formula & symmetry & system & functional & theoretical band-gap energy [eV] \\
\hline
LaAgO & P4/nmm & (100)-oriented surface, 8.0 Å thick film & r²SCAN & 0.29 \\